Simulation summary

[DFT-PBE] (1 1 1)-oriented PtAg₃ surface in #221, 4.6 Å thick: theoretical band gap = 0.00 eV
[DFT-r2SCAN] (0001)-oriented Ag₃As surface in #194, 4.8 Å thick: theoretical band gap = 0.00 eV
[DFT-PBE] (0 0 1)-oriented orthorhombic SnSrO₃ surface in #62, 8.7 Å thick: theoretical band gap = 1.14 eV [measured: bulk SnSrO3 (Pnma): band gap 4.16 eV]
[HSE06@PBE] cubic perovskite CdRbCl₃: theoretical band gap = 2.98 eV
[mBJ] In2GaAl3As6 in Cm: theoretical band gap = 1.53 eV
[DFT-r2SCAN] GaAlIn₂O₆ in #146: theoretical band gap = 2.83 eV
[SCAN] LiBeAs in P4/nmm, (100) surface, 11.3 Å film: theoretical band gap = 1.57 eV
[DFT (LDA)] W₂S₃Se in #31, two-dimensional (2D) nanosheet, layer count 1: theoretical band gap = 1.73 eV
[HSE06@PBE] Ga2Se3, (010) film, about 12 Å thick, with S for the outermost Se: theoretical band gap = 2.18 eV
[PBE+D3(BJ)] high quartz (SiO₂): theoretical band gap = 5.64 eV [measured: SiO2 (amorphous, fused silica): band gap 9.0 eV (298 K)]
[DFT-PBEsol] Ti3AgS3 in P63/mmc, (0001) surface, 6.7 Å film: theoretical band gap = 0.00 eV
[HSE06@PBE] (10-10)-oriented 4H-SiC surface in #186, film thickness: 10.7 Å, termination: H: theoretical band gap = 3.56 eV [measured: bulk SiC (4H, P63mc): band gap 3.28 eV]
[HSE06@PBE] Li₃NaC₂O₆ in #12: theoretical band gap = 6.18 eV
[AM05] (11-20)-oriented Cd₂SSe surface in #160, 6.3 Å thick: theoretical band gap = 1.81 eV
[DFT-HSE06] (0001)-oriented β-Si₃N₄ surface, 7.3 Å thick: theoretical band gap = 3.19 eV [measured: bulk Si3N4 (amorphous): band gap 5.0 eV (approximate value)]
[DFT-PBE] Al₂CS in #166: theoretical band gap = 0.00 eV